DFT results

We ran HSE06 hybrid DFT on the (11-20) surface plane of trigonal In3P2As (P3m1, no. 156) (8.3 Å thick) and found that its electron affinity (EA) is 3.63 eV.

We ran AM05 on the (100) surface plane of orthorhombic HfPtSi2 (Pmn21, no. 31) (6.2 Å thick) and found that its calculated electronic band gap is 0.00 eV.

When orthorhombic CoPtNi (Imm2, no. 44) is calculated with GGA-PBE, the magnetic moment is 0.97 Bohr magnetons per atom.

We ran PET-OMat-S (machine-learned potential) on the (110) surface plane of tetragonal Ti2Cd (I4/mmm, no. 139) (6.1 Å thick) and found that its surface energy σ is 1.53 J/m2.